Simulation summary

Compound, Space group, System, Method, Remark, Formation energy [eV per atom]
CuPt-ordered In0.5Al0.5P, "R3m, rhombohedral", -, DFT-r2SCAN, doubtful: it includes the strain energy of another functional's geometry, -0.53
Sn2PtS3Se3, Cm, -, DFT-r2SCAN, doubtful: it includes the strain energy of another functional's geometry, -0.47
ZrCuSiAs, "P4/nmm, tetragonal", -, DFT (LDA), doubtful: it includes the strain energy of another functional's geometry, -0.68
GeSb2SeTe3, "R3m, rhombohedral", -, rev-vdW-DF2, -, -0.13
Tl2GeCl3I3, "R3m, rhombohedral", -, DFT-PBE, -, -0.70
InGaSe3, R3c, -, PET-OMat-S (machine-learned potential), -, -0.41
In4TeSSe2, "Cm, monoclinic", -, PET-MAD-S 1.6+D3(BJ) (machine-learned potential), -, -0.62
MoReS4, "C2/m, monoclinic", "freestanding sheet, layer number N = 1", PBE+D3(BJ), -, -0.60
TiW3, C2/m, -, DFT (LDA), doubtful: it includes the strain energy of another functional's geometry, -0.07
WTiO4, "P-421m, tetragonal", -, DFT (LDA), doubtful: it includes the strain energy of another functional's geometry, -2.81
Y3TaO7, Cmcm, -, DFT-r2SCAN, -, -3.75
ordered InSe0.5S0.5, "R3m, rhombohedral", "freestanding sheet, layer number N = 1", RPBE+D3, doubtful: it includes the strain energy of another functional's geometry, -0.54